First-principles data

Calculations on a surface Cu atom (bonded to 9 Cu, and to C of the adsorbate; 0.1 Å above the adsorbate-free surface's top heavy atom; one of 3 alike) beside intact adsorbed CH2 on uncovered (111) face of copper (coverage 1.14 per nm²) with r2SCAN on r2SCAN+rVV10 geometries yield a Bader charge of Cu (ground state) of 0.14 e, a Bader charge of Cu (with the core hole, counting its charge) of 0.63 e and a range of the initial-state Cu 2p3/2 shifts over the like atoms (highest less lowest) of 0.28 eV.